Computed values

At the r2SCAN+D3(BJ)-ATM level, BaLi2Sb2Sr in No. 164 shows a volume of 29.5 Å³ per atom. According to r²SCAN, Hf2In3Rh2Sc in No. 40 has a volume of 19.6 Å³ per atom.